Simulation summary

Task: estimate the BEEF-vdW result for Nd2Ni4AlSi3 [P-4m2].
Answer: formation enthalpy -0.71 eV atom⁻¹

Task: estimate the LDA result for CaHfN2 [P4/nmm] (remark: doubtful: it includes the strain energy of another functional's geometry).
Answer: formation enthalpy -1.78 eV atom⁻¹

Task: estimate the GGA-PBEsol result for WAu2Ni2 [C2/m].
Answer: formation enthalpy 0.12 eV atom⁻¹

Q: What does LDA give for Ir2CuAl4 [R-3m] (remark: doubtful: it includes the strain energy of another functional's geometry)?
A: The formation enthalpy is -0.69 eV atom⁻¹.

Task: estimate the r²SCAN result for TaNbInSi [P-3m1].
Answer: formation enthalpy -0.03 eV atom⁻¹

Q: What does MACE-MPA-0 (machine-learned potential) give for HfZrSnSe6 [R-3] (R-3 order with 0% unlike pairs) (remark: doubtful: it includes the strain energy of another functional's geometry)?
A: The formation enthalpy is -0.98 eV atom⁻¹.

Task: estimate the r²SCAN+rVV10 result for Ba2AgIn4Al3 [P-4m2].
Answer: formation enthalpy -0.38 eV atom⁻¹

Q: What does HSE give for KCuC2N2 [R-3m]?
A: The formation enthalpy is -0.10 eV atom⁻¹.

Task: estimate the r²SCAN result for Ca4CoNi3Ga8 [Cm].
Answer: formation enthalpy -0.48 eV atom⁻¹

Q: What does rVV10 give for ZrSeTe [C2/m]?
A: The formation enthalpy is -1.07 eV atom⁻¹.

Task: estimate the rVV10 result for TaRu2 [P6422] (remark: doubtful: it includes the strain energy of another functional's geometry).
Answer: formation enthalpy -0.03 eV atom⁻¹

Task: estimate the SevenNet-0 (machine-learned potential) result for zircon-type ZrSiO4.
Answer: formation enthalpy -3.12 eV atom⁻¹
In the lab, it shows a formation enthalpy of -2033.4 kJ/mol (zircon).

Q: What does HSE06+D3(BJ) give for Mo2ReSnS8 [Amm2] (remark: doubtful: it includes the strain energy of another functional's geometry)?
A: The formation enthalpy is -0.57 eV atom⁻¹.

Q: What does rVV10 give for C7H4BrNS [P21]?
A: The formation enthalpy is -0.02 eV atom⁻¹.

Task: estimate the GGA-PBEsol result for SnSiO3 [Cmcm].
Answer: formation enthalpy -2.00 eV atom⁻¹

Task: estimate the r²SCAN result for Ag4Cl2IBr [I-4].
Answer: formation enthalpy -0.52 eV atom⁻¹